Simulation summary

MgO in Fm-3m, no. 225, [100] tensile deformation with full transverse and shear relaxation | r²SCAN (remark: past the first instability in r2SCAN) | interatomic distance of the most elongated Mg-O neighbor pair at 12.5% strain in tension: 2.360 Å | interatomic distance of the most elongated Mg-O neighbor pair at 15% strain in tension: 2.412 Å | interatomic distance of the most elongated Mg-O neighbor pair at 17.5% strain in tension: 2.465 Å | interatomic distance of the most elongated Mg-O neighbor pair at 20% strain in tension: 2.517 Å | interatomic distance of the most elongated Mg-O neighbor pair at 22.5% strain in tension: 2.570 Å